crystal  system  method  remark  result
wet-chemical oxidation of the germanium–silicon bond in Ge(OH)2F–SiH3 (SiGe cluster model) by aqueous peracetic acid  3 further explicit waters, etchant at 1 mol/L, multistep oxidation  PBE0-D3(BJ)/SMD//B3LYP-D4  this method missed its lab check; a lower path may exist; ωB97M-V's barriers for Ge and SiGe are far above those from measured etch rates  overall free-energy barrier ΔG‡ (25 °C, largest climb from the reactants or any earlier minimum) 72.4 kJ mol⁻¹; log10 of the pseudo-first-order Eyring rate constant per bond in s⁻¹ at 25 °C and 1 mol/L etchant 0.1
the aqueous cleavage of the Hf-O bond of Hf(OH)3-OHf(OH)3 (a cluster model of HfO2) by NH2OH (by its O)  3 further explicit waters, etchant at 1 mol/L, an alternative to the lowest path found, a path on which the metal first binds the new group  ωB97M-V/SMD//B3LYP-D4  this method missed its lab check; the metal has fewer neighbors than in many solids, so may react far more easily than its film; the metal may hold too few waters; ωB97M-V's barriers on metals are below measured ones; forms with a further bridge, which can be much lower, were left out  overall free-energy barrier ΔG‡ (25 °C, largest climb from the reactants or any earlier minimum) 77.7 kJ mol⁻¹